First-principles data

Formula, Space group, Theory, Density of states at the Fermi energy [per eV per atom]
Hf7Co2As2, Imm2, r2SCAN, 0.67